{"formula": "rhombohedral NiCo4Ge2", "sg": "R-3m, #166", "case": "+1.5% biaxial strain in the (0001) plane", "xc": "AM05", "DOS within ~0.2 eV of EF [states/eV per atom]": 1.127, "spin polarization near the Fermi level [%]": -37.38, "maximum site-projected spin moment [μB]": 0.571}
{"formula": "cubic TiMo2Mn", "sg": "F-43m, #216", "xc": "r2SCAN meta-GGA", "DOS within ~0.2 eV of EF [states/eV per atom]": 0.728, "⟨vF⟩ [10⁵ m/s]": 4.058}
{"formula": "orthorhombic NbIrCo2", "sg": "Amm2, #38", "case": "-2% uniaxial strain along [010]", "xc": "r2SCAN meta-GGA", "DOS within ~0.2 eV of EF [states/eV per atom]": 0.738, "strain energy per atom [meV per atom]": 6.796, "uniaxial tensile stress (negative in compression) [GPa]": -8.514}
{"formula": "orthorhombic CrIr3Ru2", "sg": "Amm2, #38", "case": "-1.5% uniaxial strain along [010], other dimensions held", "xc": "DFT (PBEsol)", "DOS within ~0.2 eV of EF [states/eV per atom]": 0.739, "strain energy per atom [meV per atom]": 6.877, "uniaxial tensile stress (negative in compression) [GPa]": -10.98}
{"formula": "orthorhombic PtAgCuAl", "sg": "Pmmm, #47", "case": "-0.8% biaxial strain in the (001) plane", "xc": "DFT-LDA", "DOS within ~0.2 eV of EF [states/eV per atom]": 0.354, "⟨vF⟩ [10⁵ m/s]": 7.397, "strain energy per atom [meV per atom]": 1.441, "average in-plane stress (tensile positive) [GPa]": -2.109}
{"formula": "trigonal Sr6Pt2Au", "sg": "P-31m, #162", "case": "-2.4% biaxial strain in the (0001) plane", "xc": "optB88-vdW", "remark": "doubtful: the k-mesh, or the interpolation on it, may be too coarse", "DOS within ~0.2 eV of EF [states/eV per atom]": 0.469}
{"formula": "rhombohedral HfMoCN", "sg": "R3m, #160", "xc": "r2SCAN meta-GGA", "DOS within ~0.2 eV of EF [states/eV per atom]": 0.374, "⟨vF⟩ [10⁵ m/s]": 5.384}
{"formula": "CoNi7", "sg": "Fm-3m", "xc": "optB86b-vdW", "DOS within ~0.2 eV of EF [states/eV per atom]": 1.602, "spin polarization near the Fermi level [%]": -79.53, "maximum site-projected spin moment [μB]": 1.692}
{"formula": "monoclinic Ti2Ni2Zn3", "sg": "C2/m, #12", "case": "on the lattice of Hf2Ni2Zn3", "xc": "DFT (PBEsol)", "DOS within ~0.2 eV of EF [states/eV per atom]": 0.731}
{"formula": "tetragonal Ta3Ni4", "sg": "I4/mmm, #139", "case": "+1.6% biaxial strain in the (110) plane, other dimensions held", "xc": "HSE06 hybrid DFT", "DOS within ~0.2 eV of EF [states/eV per atom]": 0.352}
{"formula": "tetragonal FePt2Ga", "sg": "I4/mmm, #139", "xc": "DFT-LDA", "DOS within ~0.2 eV of EF [states/eV per atom]": 0.974, "⟨vF⟩ [10⁵ m/s]": 2.600, "spin polarization near the Fermi level [%]": -73.35, "maximum site-projected spin moment [μB]": 2.668, "MAE (positive for easy axis) [meV per atom]": -0.664, "MAE per unit volume (positive for easy-axis anisotropy) [MJ/m³]": -7.840}
{"formula": "rhombohedral HfAlS2", "sg": "R-3m, #166", "xc": "WC", "DOS within ~0.2 eV of EF [states/eV per atom]": 0.417}
{"formula": "tetragonal TiTa2Mo5", "sg": "I4/mmm, #139", "case": "-1.6% uniaxial strain along [110]", "xc": "DFT (PBEsol)", "DOS within ~0.2 eV of EF [states/eV per atom]": 0.738, "strain energy per atom [meV per atom]": 2.498, "uniaxial tensile stress (negative in compression) [GPa]": -3.273}
{"formula": "tetragonal Ni2CuIn", "sg": "P4/mmm, #123", "xc": "MGGAC", "DOS within ~0.2 eV of EF [states/eV per atom]": 0.342}
{"formula": "hexagonal TiCo7", "sg": "P-6m2, #187", "xc": "vdW-DF2", "remark": "doubtful", "DOS within ~0.2 eV of EF [states/eV per atom]": 1.077, "spin polarization near the Fermi level [%]": -62.70, "maximum site-projected spin moment [μB]": 1.514}
{"formula": "rhombohedral Co2Ag2Cu3", "sg": "R3m, #160", "xc": "r2SCAN meta-GGA", "DOS within ~0.2 eV of EF [states/eV per atom]": 0.437, "spin polarization near the Fermi level [%]": -37.44, "maximum site-projected spin moment [μB]": 1.989}
{"formula": "tetragonal CoNi5Cu4", "sg": "P4/mmm, #123", "case": "-2.4% uniaxial strain along [100]", "xc": "r2SCAN meta-GGA", "remark": "doubtful: the average over energy may be far from the value at the Fermi level itself, and can even change the other way", "DOS within ~0.2 eV of EF [states/eV per atom]": 0.884}
{"formula": "rhombohedral ordered Ge1.5Si1.5C2", "sg": "R3m, #160", "xc": "r2SCAN+rVV10", "DOS within ~0.2 eV of EF [states/eV per atom]": 0.203}
{"formula": "monoclinic La2Mn2Al2C", "sg": "C2/m, #12", "xc": "MS0", "DOS within ~0.2 eV of EF [states/eV per atom]": 0.631, "spin polarization near the Fermi level [%]": 29.70, "maximum site-projected spin moment [μB]": 3.471}
{"formula": "cubic Mg2Sc6O", "sg": "Fm-3m, #225", "case": "-1.5% biaxial strain in the (110) plane", "xc": "SCAN+rVV10", "DOS within ~0.2 eV of EF [states/eV per atom]": 0.942, "strain energy per atom [meV per atom]": 5.072, "average in-plane stress (tensile positive) [GPa]": -2.073}
{"formula": "NiAgCu5", "sg": "R3m", "case": "+2% biaxial strain in the (0001) plane", "xc": "rVV10", "DOS within ~0.2 eV of EF [states/eV per atom]": 0.446}
{"formula": "rhombohedral Fe3Co2Al3", "sg": "R3m, #160", "case": "at 3 GPa", "xc": "BEEF-vdW", "DOS within ~0.2 eV of EF [states/eV per atom]": 0.647, "spin polarization near the Fermi level [%]": 24.36, "maximum site-projected spin moment [μB]": 2.430}
{"formula": "orthorhombic Co5PdGe3", "sg": "Amm2, #38", "xc": "DFT-LDA", "DOS within ~0.2 eV of EF [states/eV per atom]": 1.140, "spin polarization near the Fermi level [%]": -49.94, "maximum site-projected spin moment [μB]": 0.946}
{"formula": "hexagonal Ni2PbGa2", "sg": "P63/mmc, #194", "xc": "r2SCAN meta-GGA", "DOS within ~0.2 eV of EF [states/eV per atom]": 0.386, "C11 [GPa]": 140.0, "C12 [GPa]": 91.45, "C13 [GPa]": 85.79, "C33 [GPa]": 162.5, "C44 [GPa]": 71.13}
{"formula": "rhombohedral PtCo3Ni", "sg": "R3m, #160", "case": "-0.75% uniaxial strain along [010]", "xc": "HSE06 hybrid DFT", "DOS within ~0.2 eV of EF [states/eV per atom]": 0.264, "spin polarization near the Fermi level [%]": -4.22, "maximum site-projected spin moment [μB]": 2.236, "strain energy per atom [meV per atom]": -5.554, "uniaxial tensile stress (negative in compression) [GPa]": -1.716}
{"formula": "tetragonal YScTe", "sg": "P4/nmm, #129", "xc": "DFT-LDA", "DOS within ~0.2 eV of EF [states/eV per atom]": 0.885}
{"formula": "monoclinic HfTi5Sn2O", "sg": "Cm, #8", "case": "on the lattice of Ti5CrSn2O", "xc": "SOGGA", "DOS within ~0.2 eV of EF [states/eV per atom]": 0.815}
{"formula": "orthorhombic HfTa2C", "sg": "Cmmm, #65", "case": "+3% uniaxial strain along [100]", "xc": "SG4", "DOS within ~0.2 eV of EF [states/eV per atom]": 0.515, "⟨vF⟩ [10⁵ m/s]": 4.163, "strain energy per atom [meV per atom]": 13.55, "uniaxial tensile stress (negative in compression) [GPa]": 9.009}
{"formula": "tetragonal Ti2Cu2WRu3", "sg": "P4mm, #99", "xc": "r2SCAN meta-GGA", "DOS within ~0.2 eV of EF [states/eV per atom]": 0.622, "shear modulus (VRH average) [GPa]": 93.45, "modulus of elasticity (Hill average) [GPa]": 244.8, "C11 [GPa]": 289.3, "C12 [GPa]": 151.6, "C13 [GPa]": 180.8}
{"formula": "trigonal Cu4Ag3Sn3", "sg": "P3m1, #156", "case": "-4.5% biaxial strain in the (0001) plane, other dimensions held", "xc": "MS-PBEl", "DOS within ~0.2 eV of EF [states/eV per atom]": 0.345}
{"formula": "orthorhombic MnCo3Te2Se2", "sg": "Cmm2, #35", "xc": "r2SCAN meta-GGA", "DOS within ~0.2 eV of EF [states/eV per atom]": 0.507, "spin polarization near the Fermi level [%]": 32.73, "maximum site-projected spin moment [μB]": 3.958}
{"formula": "tetragonal TiCr5Ga2", "sg": "P-4m2, #115", "xc": "r2SCAN meta-GGA", "DOS within ~0.2 eV of EF [states/eV per atom]": 0.684}